First-principles data

Sn2Ge2SeTe3 (Cm) by LDA -> electron effective mass m* 0.21 m0
KLaHf$_{2}$O$_{6}$ (potassium lanthanum hafnium oxide) (P4/mmm) by r²SCAN+D3(BJ)-ATM -> electron effective mass m* 1.13 m0
alpha-GeSe (Pnma), -1.5% strain applied along the [001] axis by rev-vdW-DF2 -> electron effective mass m* 0.23 m0
HfSSe, 2D form, +1.5% equibiaxial in-plane strain by PBE -> electron effective mass m* 0.42 m0
InAl5N6 (Cm), -0.5% uniaxial strain along [100] by PBEsol -> electron effective mass m* 0.29 m0
Cd5S4Se (Cm) by GLLB-SC -> electron effective mass m* 0.15 m0
Sc2Ga2AlN5 (I-4m2) by PBEsol -> electron effective mass m* 0.33 m0
GeSi3O8 (Pmmm), at 10 GPa by GLLB-SC -> electron effective mass m* 0.50 m0
ordered Mg$_{0.2}$Zn$_{0.8}$O (R3m), under biaxial strain of +1.5% in the (0001) plane by PBE -> electron effective mass m* 0.17 m0
GeHfO4 (P-6m2) by PBE -> electron effective mass m* 0.68 m0
ordered Si$_{0.5}$Ge$_{2.5}$N$_{4}$ (Pm), +2.25% shear deformation between [010] and [001] by optB86b-vdW -> electron effective mass m* 0.27 m0
AlB$_{5}$N$_{6}$ (R32), +1.6% strain applied along the [11$\bar{2}$0] axis by PBE+D3(BJ) (remark: doubtful) -> electron effective mass m* 1.02 m0